First-principles data

| Compound | System | Functional | Remark | Result |
|---|---|---|---|---|
| bare W(110) slab | reaction SiH3(NiPr2) → SiH2(NiPr2)* + H* (SiH3(NiPr2) = (diisopropylamino)silane), in-plane cell area 1.13 nm² | rev-vdW-DF2//r²SCAN+rVV10 | not checked against measurements; other bonds change too | reaction energy before product desorption, relative to the separated reactants -3.50 eV |
| BPSG with an atomic ratio B:P:Si = 3:2:14 (modeled as Si28B6P4O75) | reaction Si-O + HF → Si-F + H-O of one molecule with one Si-O bond, 3-bond average, typical sites | r²SCAN+rVV10 | this method missed its lab check on reaction energies; the glass is a bond-switching model | reaction energy relative to the gas-phase molecule and the pristine glass (negative = exothermic) -0.09 eV |
| NCCN(ads) → 2 CN(ads) on Mo(110) | - | rev-vdW-DF2 | not checked against measurements | surface reaction energy ΔE, each adsorbate in its own cell -1.04 eV |
| Cu(111) with 1.1 Br/nm² on the terrace | etch step *Cu + *Br → CuBr(g) (the Cu is an adatom, and takes Br from the terrace), 0.88 nm² slab cell | r²SCAN+rVV10 | not checked against measurements | ΔE_rxn including desorption of the products 2.92 eV; reaction energy to the adsorbed products, before desorption 0.07 eV; energy change on desorption of the gaseous product 2.85 eV; ΔE_reaction (product adsorbed, most stable form found) -0.07 eV; desorption energy of the gaseous product from its lowest adsorbed form found 2.99 eV |
| the reaction SiH3* → SiH2* + H* on Ni-terminated δ-Ni2Si(100) (axes b < a < c) | - | optB88-vdW//rev-vdW-DF2 | not checked against measurements | surface reaction energy ΔE, each adsorbate in its own cell 0.39 eV |
| elementary step Ru(CH3C(CH2)C(CH2)CH2)(ads) → Ru(ads) + CH3C(CH2)C(CH2)CH2(ads) on the Ru(10-15) surface | - | r²SCAN+rVV10//rev-vdW-DF2 | this method puts whole depositions too far uphill | surface reaction energy ΔE, each adsorbate in its own cell 0.20 eV |
| Cu(CH3NC(CH3)NCH2)* → Cu* + CH3NC(CH3)NCH2* on θ-CuAl2(001) (Al termination) | - | optB88-vdW//rev-vdW-DF2 | this method puts whole depositions too far uphill; the surface itself rearranges | surface reaction energy ΔE, each adsorbate in its own cell -0.34 eV |
| decomposition of adsorbed Al(iPr-amd)(CH3) to adsorbed Al(CH3) and adsorbed N,N'-diisopropylacetamidinate on the CoAl(110) surface terminated by both aluminum and cobalt | iPr-amd: N,N'-diisopropylacetamidinate | rev-vdW-DF2 | this method puts whole depositions too far uphill | surface reaction energy ΔE, each adsorbate in its own cell -0.13 eV |